First-principles data

crystal & system & method & remark & C11 component of the monolayer's 2D stiffness tensor [N/m] & C12 component of the monolayer's 2D stiffness tensor [N/m] \\
\hline
a parallel bilayer of MoSi2N4 sliding from AbBcBbA BcCaCcB to AbBcBbA CaAbAaC stacking & under a vertical pressure of 1 GPa, sites lettered from the bottom, anions in capitals & r2SCAN+rVV10 & not checked against measurements & 579.1 & 167.3 \\